Simulation summary

compound; symmetry; theory; result
Ba2NiMn2O5; I-4m2; DFT-r2SCAN; net magnetization 0.00 Bohr magnetons per atom
Ba2NBr; P-3m1, #164; r2SCAN+rVV10; heat of formation -1.50 eV per atom